Re4OsC (space group P-6m2) | r2SCAN | magnetization M 0.00 μ_B/atom
FeOsO$_{4}$ (space group I4$_{1}$md) | r²SCAN+U | magnetization M 0.00 μ_B/atom
YBiSnO$_{6}$ (space group P$\bar{3}$1c) | r²SCAN+rVV10 | magnetization M 0.00 μ_B/atom
Lu2MoO5 (space group P42/m) | r2SCAN | magnetization M 0.00 μ_B/atom
Bi$_{3}$AsTe$_{3}$ (space group P2$_{1}$/m) | r²SCAN+D4 | magnetization M 0.00 μ_B/atom
Ba$_{3}$LaCuAs$_{4}$ (space group P2$_{1}$/c) | r2SCAN | magnetization M 0.00 μ_B/atom
Cr$_{4}$B (space group Pmmm) | r2SCAN | magnetization M 0.11 μ_B/atom
BaCuGaP$_{2}$ (space group Imma) | r2SCAN | magnetization M 0.00 μ_B/atom
GeS$_{4}$ (space group P2$_{1}$/c) | r²SCAN+rVV10 | magnetization M 0.00 μ_B/atom
hexagonal YGaO$_{3}$ (space group P6$_{3}$cm) | r2SCAN | magnetization M 0.00 μ_B/atom
MnRu$_{3}$Si$_{4}$ (space group R3) | r2SCAN | magnetization M 0.39 μ_B/atom
Cu$_{4}$VO$_{4}$ (space group Cmcm) | r²SCAN+U | magnetization M 0.00 μ_B/atom
Mg3Ni3Fe2O9 (space group P31m) | r²SCAN+U | magnetization M 0.24 μ_B/atom
rh-indium oxide | r²SCAN+rVV10 | magnetization M 0.00 μ_B/atom
α-cristobalite GeO2 (space group P41212) | r2SCAN | magnetization M 0.00 μ_B/atom
ZrAu2Al2 (space group C2/m) | r2SCAN | magnetization M 0.00 μ_B/atom
LiCo$_{2}$Rh (space group Pm) | r2SCAN (remark: the magnetic order is undecided) | magnetization M 1.00 μ_B/atom
NiCoGeO4 (space group Imma) | r²SCAN+U | magnetization M 0.00 μ_B/atom
NaFeCr4S8 (space group F-43m) | r2SCAN | magnetization M 0.50 μ_B/atom
SrCaAu2As2 (space group Pnnm) | r²SCAN+rVV10 | magnetization M 0.00 μ_B/atom
MnGeBO$_{5}$ (space group Pnma) | r²SCAN+U | magnetization M 0.00 μ_B/atom
Tl$_{2}$PdTe$_{2}$ (space group Immm) | r²SCAN+rVV10 | magnetization M 0.00 μ_B/atom
Mn3Zn2Ge5 (space group P3) | r2SCAN | magnetization M 0.88 μ_B/atom
AlZrMoS$_{5}$ (space group R3m) | r²SCAN+rVV10 (remark: the magnetic order is undecided) | magnetization M 0.02 μ_B/atom
Ca$_{3}$La$_{2}$N$_{4}$ (space group Pnnm) | r2SCAN | magnetization M 0.00 μ_B/atom
YTa$_{3}$N$_{6}$ (space group P2$_{1}$/m) | r2SCAN | magnetization M 0.00 μ_B/atom
Sr3HfO5 (space group Fm-3m) | r2SCAN | magnetization M 0.00 μ_B/atom
Fe$_{5}$PdGa$_{6}$ (space group Immm) | r2SCAN | magnetization M 0.00 μ_B/atom
Na$_{15}$Co$_{7}$O(CO$_{3}$)$_{14}$ (space group P$\bar{1}$) | r²SCAN+U (remark: the magnetic order is undecided) | magnetization M 0.01 μ_B/atom
Hf2Ni5N (space group P-3) | r2SCAN (remark: the magnetic order is undecided) | magnetization M 0.00 μ_B/atom
AuSn5Ge (space group P3m1) | r2SCAN | magnetization M 0.00 μ_B/atom
InAlTe$_{2}$ (space group P3m1) | optB86b-vdW | magnetization M 0.00 μ_B/atom